- (11-20)-oriented AlAsGaSb surface [P3m1, No. 156], 8.4 Å slab: HSE06@PBE electron affinity χ 3.71 eV